Computed values

r2SCAN+rVV10 run on H_fcc/Ru(0001) at θ_H = 1, C atom (in C12H31MoN4, which has no bond to the surface; bonded to 3 H and N; C-N 1.45 Å) of reacted Mo(NtBu)2(NMe2)2 (turned into C12H31MoN4 (with H from the slab, with no bond to the surface)), adsorption density 0.63 nm⁻² (remark: other products may be lower) finished: shortest bond length C-H = 1.09 Å, longest bond length C-H = 1.10 Å, height above the adsorbate-free surface's top heavy atom = 3.7 Å
r2SCAN ΔSCF on r2SCAN+rVV10 geometries run on (111) facet of Y2O3 in the bixbyite structure, hydroxylated to 3.1 bridging OH per nm², surface O atom (bonded to H and 3 Y; 0.6 Å below the adsorbate-free surface's top heavy atom) beside reacted HCOOH (split into CHO2 (on Y) and H (on O)), adsorption density 0.52 nm⁻² (remark: its lab check passed, but had no case like this; other products may be lower) finished: core-level O 1s binding energy (from the vacuum level of the adsorbate-free surface, calibrated to one measured line) = 535.76 eV, core-level O 1s binding-energy shift (relative to the substrate's own line) = 2.86 eV, initial-state part of the O 1s shift (relative to the substrate's own line) = 1.53 eV, final-state (screening) part of the O 1s shift (relative to the substrate's own line) = 1.33 eV
r2SCAN on r2SCAN+rVV10 geometries run on pristine AlN (10-10) facet, surface N atom (bonded to 3 Al, and to Hf of the adsorbate; level with the adsorbate-free surface's top heavy atom) beside intact adsorbed Hf(NEtMe)4, adsorption density 0.59 nm⁻² (remark: partly dissociated, with a bond stretched by over 18%; at best metastable, as a reacted form is lower) finished: Bader charge of N (ground state) = -2.23 e, Bader charge of N (with the core hole, counting its charge) = -1.68 e
transition-state theory on r2SCAN+rVV10 run on single Mn adatom on monolayer h-BN under 1.5% of biaxial tension (remark: this method missed its lab check on barriers; a barrier under about 0.01 eV isn't resolved; the search for paths was incomplete; a saddle lies slightly off the traced path; the prefactor is assumed, and may be tenfold off; only a scale, as the barrier is under 3 kT) finished: rate per path of hopping in the easiest direction (25 °C) = 6e+12 s⁻¹, rate per path of hopping in the easiest direction (100 °C) = 7.5e+12 s⁻¹, rate per path of hopping in the easiest direction (250 °C) = 1.1e+13 s⁻¹, rate per path of hopping in the easiest direction (400 °C) = 1.4e+13 s⁻¹
rev-vdW-DF2 run on inward diffusion of S at the Al-terminated Al3Ta(110) surface, 1.4 S atoms/nm², from its most stable site on the surface to that 2.15 to 5 Å deep (remark: not checked against measurements; the saddle leads to a state with a displaced host atom) finished: overall barrier (without zero-point energy) = 6.00 eV, zero-point correction to the barrier = -0.01 eV, rate prefactor (300 °C) = 3.3e+12 s⁻¹
r2SCAN+rVV10 run on hydroxylated α-cristobalite SiO2(101) (single silanols, 4.9 OH/nm²), reaction O-AlH2(NEtMe2)* + NH3 → O-AlH(NH2)(NEtMe2)* + H2 (co-reactant's ligand exchange; following O-H* + AlH3(NEtMe2) → O-AlH2(NEtMe2)* + H2; the grafted Al is bonded to one O of the surface), A_cell = 1.63 nm² (remark: not checked against measurements) finished: adsorption energy before reaction (negative if bound) = -0.77 eV, reaction energy (from the separated reactants to the separated products) = -0.92 eV, reaction energy (from the separated reactants to the separated products, at the best site found) = -0.98 eV, reaction energy (from the separated reactants to the adsorbed products, before desorption) = -0.99 eV, desorption energy of the gaseous product = 0.07 eV
HSE06 (partly with r2SCAN force constants) + T-matrix and Boltzmann transport run on m-zirconium dioxide, vacancy on the O sublattice, CN = 4 O site, neutral charge state, 1e20 cm⁻³, a < b < c (remark: the same calculation in r2SCAN missed its lab check; the host's anharmonic force constants fit less well than usual; a lower structure may have been missed; this charge state may not be the stable one) finished: lattice thermal conductivity at 300 K (along a) = 10.3 W/(m K), lattice thermal conductivity at 300 K (along b) = 11.2 W/(m K), lattice thermal conductivity at 300 K (perpendicular to a and b) = 9.04 W/(m K)
BEEF-vdW on rev-vdW-DF2 geometries run on pristine (110) facet of Ta, ordered monolayer of the thiol C6H5F9S (R-SH → RS* + ½ H2, R = 1H,1H,2H,2H-perfluorohexyl), 3.72 molecules per square nanometre, with 2 in the computational cell (remark: not checked against measurements) finished: reaction energy per molecule (from the uncoated surface and the gas, negative if favourable) = -2.94 eV, work function of the uncoated surface = 5.01 eV
rev-vdW-DF2 run on the reaction Co(tmeda)Cl2* → Co(CH3N(CH2)CH2CH2N(CH3)CH3)Cl2* + H* on Co/Si-terminated CoSi(100) precovered with 10.2 H per nm², 1.56 nm² cell, tmeda: tetramethylethylenediamine (remark: this method missed its lab check on clean surfaces' barriers; the clean surface was searched harder than the layer; it binds differently on the clean surface) finished: energy of the transition state less that on the clean surface, both relative to the gas = 2.84 eV
DFT (PBEsol) run on theta-aluminum oxide (C2/m), La interstitial migration, path: the lowest for long-range travel along one line, charge +3 (remark: a rival form or path lies close; not checked against measurements) finished: lowest principal value of the saddle's elastic dipole less the ground state's orientation average (positive if it expands the crystal) = -4.1 eV, middle principal value of the saddle's elastic dipole less the ground state's orientation average (positive if it expands the crystal) = 5.7 eV, highest principal value of the saddle's elastic dipole less the ground state's orientation average (positive if it expands the crystal) = 19.2 eV
DD-RSH-CAM run on ferroelectric LiNbO3 (R3c), Pd on Nb's site (remark: less sure for a partly filled d or f shell; the carriers may be the host's own; a charge may not be stable) finished: transition level above valence band (+5/+4) = 1.79 eV, transition level below conduction band (+5/+4) = 4.40 eV
HSE06 ΔSCF on r2SCAN geometries run on zinc-blende Si0.5Ge0.5 (F-43m), Sb–B defect pair (SbSi–BSi), an ordered alloy, charge 0, atom: Ge with 1 B at 2.12 Å, 2 Si at 2.42 Å and 1 Sb at 2.64 Å, 2.1 Å from the defect (remark: such values missed their lab check; one k-point can split like atoms by about 0.3 eV) finished: core-level Ge 2p binding-energy shift (relative to the perfect crystal) = 0.18 eV
r2SCAN+rVV10 run on antipolar orthorhombic (Pbca) Hf0.5Zr0.5O2 with La on 6.25% of the cation sites and Ta on 6.25% of the cation sites, clamped to the polar phase's (001) plane at 0% biaxial strain, in its own lowest orientation, one quasi-random Hf14Zr14La2Ta2O64 cell finished: mean Bader charge of La = 2.15 e, mean Bader charge of Hf = 2.73 e, mean Bader charge of Zr = 2.69 e, mean Bader charge of Ta = 3.04 e, mean Bader charge of O = -1.35 e
HSE06-D3(BJ) on r2SCAN+rVV10 geometries run on monolayer SnS2 supported by a polar CuGaP2Se6 monolayer, √3×√3 on 1×1, 30° twist, polar layer lattice-matched by strain, its polarization P directed away from SnS2, contact at its Cu-free surface (remark: not checked against measurements) finished: electrostatic potential step (vacuum above minus below) = -0.410 V
r2SCAN+rVV10 run on a shorted capacitor of tetragonal (P4mm) BaTiO3 (001) on SrO-ended SrRuO3(001) and under TiN(001), 17 cation planes thick, ending in TiO2, cubic perovskite SrRuO3 and rock-salt TiN strained to fit the film, abrupt single-domain model, polarized away from the top interface (remark: not checked against measurements; the top electrode is strained by up to 6.1%; sensitive to the k-mesh; sensitive to spin; a band edge is near the Fermi level in r2SCAN+rVV10, so carriers may spill into the film) finished: out-of-plane electric field in the film (negative if it opposes the polarization) = 0.1 MV/cm
PBEsol ΔSCF on r2SCAN+rVV10 geometries run on uncovered, distorted (100) face of TaN in its cubic phase, Sn atom (in C6H18N3Sn; bonded to 3 N, and to Ta of the surface) of reacted Sn(NMe2)4 (split into C6H18N3Sn (on Ta) and C2H6N (on Ta)), adsorption density 0.65 nm⁻² (remark: not checked against measurements; the thin slab distorts; the surface is metastable, as it has a lower form; the slab is probably too thin, so it may be 0.4 eV off; other products may be lower) finished: core-level Sn 3d5/2 binding-energy shift (relative to Sn bonded to 4 N in gaseous Sn(NMe2)4, after adding the adsorbate-free surface's work function) = -1.54 eV